DFT results

glassy In2O3, O atom (bonded to 4 In at 2.10 to 2.28 Å), undefected host, quenched structure no. 6 | LAK on r²SCAN geometries (remark: such values missed their lab check; a learned potential made the glass) | quadrupole coupling C_Q of ¹⁷O: -2.33 MHz
amorphous gallium-zinc oxide (2:1 Ga:Zn), O atom (bonded to 3 Ga at 1.83 to 1.98 Å), undefected host, quenched structure no. 8 | r²SCAN with semicore states (remark: such values missed their lab check; a learned potential made the glass) | quadrupole coupling C_Q of ¹⁷O: 4.42 MHz
amorphous In-Ga-Zn oxide (In:Ga:Zn = 2:3:1), O atom (bonded to 2 In and 1 Ga; 2.79 Å from the defect) at interstitial H (charge +1; as a hydroxyl; nearest metals Ga at 2.4 Å, Ga at 2.5 Å, Ga at 2.9 Å, Ga at 2.9 Å and In at 3.4 Å) | r2SCAN (remark: such values missed their lab check; a learned potential made the glass) | quadrupole coupling C_Q of ¹⁷O: 4.60 MHz | field-gradient asymmetry η: 0.74
glassy Ga2O3, O atom (bonded to 3 Ga at 1.83 to 2.10 Å), undefected host, quenched structure no. 5 | r²SCAN with semicore states (remark: such values missed their lab check; a learned potential made the glass) | quadrupole coupling C_Q of ¹⁷O: 2.69 MHz